Simulation summary

Ag1 As1 Ba2 Li2 Te2 (#194) by r2SCAN+rVV10 => net magnetic moment μ 0.00 μB/atom
Zr3Nb2Ga3 (P63/mcm) by r2SCAN meta-GGA => net magnetic moment μ 0.00 μB/atom
Al1 As1 Ge2 (#17) by r2SCAN+rVV10 => net magnetic moment μ 0.00 μB/atom
In1 Li1 Te4 Zn2 (#121) by r2SCAN+rVV10 => net magnetic moment μ 0.00 μB/atom
As4 Cs1 Ir4 La1 Ru4 Si4 Sr2 (#99) by r2SCAN meta-GGA => net magnetic moment μ 0.00 μB/atom
Bi1 Sc2 Te1 (#57) by r2SCAN+rVV10 => net magnetic moment μ 0.00 μB/atom
B2 Co1 Ni1 (#11) by r2SCAN meta-GGA => net magnetic moment μ 0.00 μB/atom
BaSi2O5 (Pnma) by HSE06 hybrid DFT => net magnetic moment μ 0.00 μB/atom
B1 Hf1 N3 Nd2 O2 (#62) by r2SCAN meta-GGA (remark: 4f moments left out) => net magnetic moment μ 0.00 μB/atom
Cs1 Ga1 O8 Se2 (#12) by r2SCAN+rVV10 => net magnetic moment μ 0.00 μB/atom
B24 Ga8 Hf24 In7 (#189) by r2SCAN meta-GGA => net magnetic moment μ 0.00 μB/atom
Hf1 Nb3 Se2 (#8) by r2SCAN+rVV10 => net magnetic moment μ 0.00 μB/atom